According to DFT-HSE06, interstitial N near the interface of amorphous SiO2 on amorphous InGaZnO4 (1.8 Å into the amorphous InGaZnO4 from interface 2, bonded to 1 Ga + 2 O at charge +3, bonded to 1 In + 1 O + 1 Si + 1 Zn at charge -1) (remark: one site in one model) has a total spin magnetization in charge state 0 of 1 μB, a shortest bond distance from the N atom, to a neighbouring O, charge state 0 of 1.344 Å, an IAO charge on the nitrogen atom (q = 0) of -0.46 e and a maximum on-site spin moment from Hirshfeld partitioning, on N, charge state 0 of 0.64 μB.
At the DFT-r2SCAN level, Al diffusion along the coincidence interface of Ir(111) with N-terminated TiN(111) (matched at 16:13 surface cells, rotated by 13.9°, TiN strained by 0.8% and 0.8%) (remark: this method missed its lab check; an idealized interface) shows an activation energy for diffusion along [-101] (including any defect formation energy) of 1.68 eV, an activation energy for diffusion along [1-21] (including any defect formation energy) of 1.68 eV, an activation energy in the easiest direction minus the bulk value of -2.43 eV and a Qgb,min − Q_bulk + E_seg of -3.23 eV.
At the HSE06-D3(BJ)//r2SCAN+rVV10 level, the etch step (*NH)2(*O)SiF + HF(g) + NH3(g) → (*NH)2SiF2 + *OH + NH3(g) (HF breaking the Si-O back bond, with NH3 as the proton's relay; NH in place of two of the site's O neighbours) on α-cristobalite SiO2(101) surface with 4.9 single silanols/nm² (computational cell spanning 1.63 nm² in the surface plane) (remark: r2SCAN+rVV10 missed its lab check on barriers; a better way to the gas may need less; a higher saddle may lie on the way; a proton is already shared or passed in the adsorbed state; the products lie above the transition state; the saddle covers only a later part of the step) shows an overall barrier height (greatest energy of any state above any preceding one, desorption steps included) of 1.81 eV.
At the BEEF-vdW on rev-vdW-DF2 geometries level, an ordered monolayer of the sulfonic acid C4H10O3S (R-SO3H → RSO3* + H*, R = butyl, H* on a surface anion) on bare α-Al2O3(1-102) (2.74 molecules per nm², 2 per cell) (remark: not checked against measurements) shows a grafting energy per molecule from the vapour onto the ungrafted surface (favourable when negative) of -3.16 eV.
According to RPBE, F_i at the (111) twin boundary in MnP-type NiSi (one segregated atom for every 1.14 nm² of boundary) (remark: not checked against measurements; the cut leaves faces that lie above the crystal's plain ones) has a ΔW_sep per solute atom (Rice-Wang), as-cleaved solute site, negative for embrittlement of -2.24 eV.
At the rev-vdW-DF2 level, SiH2I adsorbed on Si-terminated TaSi2(10-12) precovered with 6.5 I per nm² (1.53 nm² cell) (remark: the surface itself rearranges; the layer rearranges into a higher form than its reference, and a lower one may exist; the search may have missed a lower arrangement of the layer) shows a net charge of the adsorbed species by Bader analysis of -0.13 e, a ΔΦ_ads of -0.09 eV and a top harmonic vibrational frequency of the adsorbed species of 2182 cm⁻¹.
At the DFT-HSE06 level, a Si atom (bonded to 2 Si at 2.34 to 2.35 Å and 2 Ge at 2.38 to 2.44 Å; 3.9 Å from the defect's centre; 4.9 Å into the Si0.5Ge0.5 from the interface) at a Si vacancy (charge -2; 7.7 Å into the Si0.5Ge0.5 from the interface) in a stack of commensurately grown Si0.5Ge0.5 on the (001) surface of silicon (remark: one small model of the interface; not converged with the cell's size) shows a net charge on Si from ground-state IAO population analysis of -0.01 e.
According to DFT-HSE06, a beryllium-vacancy complex in diamond (C) (charge -3, spin 1/2, about Cs symmetry, nucleus: C with 4 C at 1.49 to 1.55 Å, 1.49 Å from the atom with the most spin, mean of 2 alike) has a carbon-13 contact hyperfine coupling of -11.6 MHz, a ¹³C anisotropic hyperfine parameter b (A∥ = a + 2b) of 0.78 MHz, an atomic spin population (Voronoi partitioning) of -0.004 electrons, an atomic s spin population ρs (PAW sphere) of -0.002 electrons and a p-orbital spin population in the atom's PAW sphere of -0.008 electrons.
At the PW6B95-D3(BJ)//ωB97X-D3(BJ) level, the silyl-transfer reaction IrCl(CO)3 + SiH2Cl2 → Ir(SiHCl2)(CO)3 + HCl in the gas phase (remark: not checked against measurements) shows a molar reaction enthalpy ΔrH at T = 298 K of 22.0 kJ/mol.
At the PBEsol + harmonic transition-state theory on rescaled r2SCAN geometries and vibrations level, phosphorus hopping between interstitial positions in cubic Al in Fm-3m (exposed to PH3 and H2 at 1 bar each, extrapolated from infinite dilution, ignoring compound formation) (remark: not checked against measurements; the barrier differs much at the rougher settings that chose the path) shows a common logarithm of the permeability coefficient in atoms per metre per second at 100 °C of -7.2, a common logarithm of the permeability coefficient in atoms per metre per second at 400 °C of 6.2 and a common logarithm of the permeability coefficient in atoms per metre per second at 800 °C of 12.5.
At the TASK level, H_i near the interfaces of HfO2 with a SiO2 interlayer on Si(110) (3.4 Å from interface 1 into the Si, upper Si(110)–SiO2 interface, q = +1: bonded to 2 Si, q = -1: bonded to 1 Si) (remark: one site in one model; shallow levels aren't counted; its depth differs with its charge) shows a stable charge state q for EF = EV (Si) of 1 e and a q at EF = E_CBM of Si of -1 e.
According to rev-vdW-DF2, the band of the O-H stretch of OH bonded to three Ti (3 modes per cell) at the reacting site before the step O-H* + MoO2Cl2 → O-MoO2Cl* + HCl on TiN(111), with a full layer of O in the places of the next N, and H on one O in three (0.9 nm² cell) (remark: an idealized termination) has a mean length of the bonds involved in the stretch of 0.974 Å.
At the DFT-PBEsol level, GaN (wurtzite), Mg content 12.5% and Sn content 12.5% of cation sites (fully relaxed, single Ga36Mg6Sn6N48 SQS) (remark: not checked against measurements) shows a longitudinal acoustic velocity along c (open circuit) of 7.41 km/s.
According to PBEsol on r2SCAN geometries, an excess Sn atom in non-crystalline W64B20N16 (initial guess: largest voids, structure relaxed, mean across sites) (remark: not checked against measurements; a learned potential made the glass; an estimate, as the glass settled further at some sites) has a formation energy in the Sn-rich limit (bulk Sn reference) of 1.57 eV.
According to ωB97X-D3(BJ), the gas-phase reaction Ru(C2H5)Cp(CO)2 + SiCl(OSiH3)3 → Ru(C2H5)Cl(CO)2 + Si(OSiH3)3(cyclo[CHCHCHCHCH]) (second reactant: a molecular model of a chloride; surface modeled: silica) has a S(products) − S(reactants) at 298 K and 1 bar of 2.2 J/(mol K) and a zero-point energy correction to the reaction enthalpy of -3.0 kJ/mol.
According to HSE06 on r2SCAN geometries, an O atom (bonded to 2 In and 2 Zn; 3.15 Å from the defect) at an O vacancy (charge 0; the missing O was bonded to 4 Zn; nearest metals Zn at 1.6 Å, Zn at 1.8 Å, Zn at 1.8 Å, Zn at 2.2 Å and Zn at 2.7 Å) in amorphous oxide of In and Zn in the atomic ratio 1:5 (remark: such values missed their lab check; a learned potential made the glass; it may ionize in a larger cell) has a ¹⁷O C_Q of -3.02 MHz.